DFT results

crystal & case & method & remark & stable charge state at the VBM of 4H-SiC [e] & stable charge q for a Fermi energy at the 4H-SiC conduction-band edge [e] \\
\hline
C dangling bond (backed by three Si, a C adatom over a second-layer C) with P in place of the C near the interface of SiO2 on the polar faces of 4H-SiC & 0.4 Å into a-SiO$_{2}$ from interface 1, SiO$_{2}$/4H-SiC(0001) (Si face) & DFT-r2SCAN & one site in one model; shallow levels aren't counted & 2 & 0.00 \\